Calculated properties

[r²SCAN+rVV10] arsenopyrite-type RuSbTe (space group P21/c), neutral Te-site vacancy, Te-rich: E_form = 4.04 eV
[r2SCAN] Ba-Pd-Zn compound BaPd2Zn2 (space group I4/mmm), neutral Ba-site vacancy, Ba-rich: E_form = 3.34 eV
[r2SCAN] CaSc5Pd6 (space group P4/mmm), neutral Sc vacancy, Sc-rich: E_form = 2.14 eV
[r²SCAN+rVV10] Ag2ZnGeSe4 (space group I-4), neutral Se-site vacancy, Se-rich: E_form = 1.92 eV
[r2SCAN] Mg-Mn-Ga compound Mg2MnGa3 (space group Cmcm), neutral Mn-site vacancy, Mn-rich: E_form = 1.33 eV
[r2SCAN] MnPdAs (manganese palladium arsenide) (space group P-62m), neutral Mn-site vacancy, Mn-rich: E_form = 0.44 eV
[r2SCAN] Sr2Bi2O2Te3 (space group C2/m), neutral Bi-site vacancy, Bi-rich: E_form = 3.07 eV
[r2SCAN] K3Au3Sb2 (potassium gold antimonide) (space group R-3m), neutral K-site vacancy, K-rich: E_form = 2.02 eV
[r2SCAN] CdAlSbTe (space group R3m), neutral Al-site vacancy, Al-rich: E_form = 3.25 eV
[r²SCAN+rVV10] orthorhombic perovskite terbium cobaltate, neutral O-site vacancy, O-rich: E_form = 3.72 eV
[r2SCAN] rock-salt zirconium(III) nitride, neutral N-site vacancy, N-rich: E_form = 3.63 eV
[r2SCAN] lanthanum stannate pyrochlore, neutral O-site vacancy, O-rich: E_form = 4.77 eV